Calculated properties

With HSE06, we obtain for orthorhombic Al<sub>2</sub>Cu (No. 47) an electronic DOS in a window of about ±0.2 eV centered on the Fermi energy of 0.216 states/eV per atom. Calculations on trigonal Ga<sub>4</sub>N<sub>3</sub>As (No. 156) with PBEsol yield a cell volume per atom of 14 Å3/atom. With LDA, we obtain for monoclinic Mg<sub>3</sub>Hg<sub>2</sub>Se<sub>3</sub>Te<sub>2</sub> (No. 8) (remark: doubtful: the gap is so narrow that the bands may be inverted) an electron effective mass of 0.06 mₑ. Calculations on AlHfZn (I4mm) with r²SCAN+rVV10 yield a ΔH<sub>f</sub> of -0.2 eV/atom. With r2SCAN, we obtain for MoGaB4 (P6/mmm) a ΔH<sub>f</sub> of 0.1 eV/atom. With PBEsol, we obtain for trigonal KSrRhF<sub>6</sub> (No. 149) a min. optical phonon freq. at Γ (imag. as negative) of -46.21 cm⁻¹, an orientationally averaged electronic relative permittivity ε<sub>r</sub>,∞ of 2.418, a mean long-wavelength refractive index of 1.555 and a birefringence (n<sub>e</sub> − n<sub>o</sub>) of -0.015. With WC, we obtain for tetragonal AlZr<sub>3</sub>Ti<sub>2</sub> (No. 123) an electronic DOS in a window of about ±0.2 eV centered on the Fermi energy of 1.329 states/eV per atom. Calculations on trigonal SrIr<sub>2</sub>O<sub>6</sub> (No. 162) (+5.4% shear, axes [11-20] and [1-100]) with PBEsol (remark: doubtful: the cells may be in different spin or electronic states, so their differences needn't come from the stated change; without LO-TO splitting) yield a highest-frequency Γ mode without LO–TO splitting of 655 cm⁻¹. With r2SCAN, we obtain for triclinic AgZn<sub>2</sub>I<sub>5</sub> (No. 1) a cell length a of 6.825 Å, a length of lattice vector b of 7.161 Å, a unit-cell parameter c of 7.819 Å, a mass density of 4.721 g/cm3, a mean distance to the closest neighbouring atom of 2.617 Å and a smallest first-neighbour distance of iodine of 2.550 Å. With r2SCAN, we obtain for FeCoAl2 (Fm-3m) (at 15 GPa) a bulk modulus B of 261 GPa. Calculations on rhombohedral Ti<sub>2</sub>NAs (No. 160) with LDA yield a ΔH<sub>f</sub> of -1.6 eV/atom. With PBEsol, we obtain for orthorhombic InAl<sub>3</sub>PAs<sub>3</sub> (No. 25) (-3% [010] uniaxial strain) a min. optical phonon freq. at Γ (imag. as negative) of 53.39 cm⁻¹. Calculations on tetragonal MgCd<sub>2</sub>WN<sub>4</sub> (No. 121) (lattice fixed to that of MgZn<sub>2</sub>WN<sub>4</sub>) with M11 yield a calculated lowest direct band-gap energy E<sub>dir</sub> of 9.185 eV. Calculations on tetragonal MgMnPt<sub>4</sub>Au<sub>2</sub>N<sub>2</sub> (No. 139) with HSE06 (remark: not the ground state) yield a net magnetization of 0.4 μ_B/atom. Calculations on orthorhombic W<sub>2</sub>IrRh (No. 65) with PBEsol yield a cell volume per atom of 15 Å3/atom. Calculations on tetragonal Na<sub>2</sub>GeN<sub>2</sub> (No. 139) (-0.75% (100) biaxial strain) with r2SCAN yield a min. optical phonon freq. at Γ (imag. as negative) of 97.68 cm⁻¹. Calculations on monoclinic BaSrBi<sub>2</sub>S<sub>5</sub> (No. 8) with PET-OMAD-S (machine-learned potential) yield a Θ<sub>D</sub> (elastic) of 206.2 K. Calculations on fluorite-type PtSn<sub>2</sub> with MS-B86bl yield an electronic DOS in a window of about ±0.2 eV centered on the Fermi energy of 0.328 states/eV per atom and an average Fermi velocity of 8.996 10⁵ m/s. With r²SCAN+D4, we obtain for Te2SeSO8 (Cm) a harmonic average of the effective mass of holes over crystal directions of 3.510 mₑ. With HSE06+D3(BJ), we obtain for HfSnPtSe6 (R3) a calculated lowest direct band-gap energy E<sub>dir</sub> of 1.767 eV. With HSE06, we obtain for tetragonal AcCuOTe (No. 129) (+2% (001) biaxial strain) a calculated lowest direct band-gap energy E<sub>dir</sub> of 2.107 eV. Calculations on cubic CoPtGe (No. 216) (lattice fixed to that of RhPtGe) with HSE06 yield a calculated VBM–CBM gap of 0.0 eV. Calculations on tetragonal Hf<sub>4</sub>RhAu (No. 123) with r²SCAN+SOC yield a ΔH<sub>f</sub> of -0.6 eV/atom. With HSE06+D3, we obtain for trigonal TeP<sub>2</sub>O<sub>6</sub>F<sub>2</sub> (No. 147) (-0.5% (0001) biaxial strain) (remark: without LO-TO splitting) a highest-frequency Γ mode without LO–TO splitting of 1090 cm⁻¹.